Simulation summary

When an O atom (bonded to 1 In, 1 Ga and 1 Zn; 3.81 Å from the defect) at an O vacancy holding two H (charge +2; as one H on metal and a hydroxyl; the missing O was bonded to 2 In, 1 Ga and 1 Zn; nearest metals Ga at 1.9 Å, Zn at 2.1 Å, In at 2.3 Å, In at 2.5 Å and Zn at 3.3 Å) in amorphous phase of InGaZnO₄ (3 K/ps quench) is calculated with LAK on r2SCAN geometries (remark: such values missed their lab check; a learned potential made the glass), the ¹⁷O C_Q is -2.93 MHz.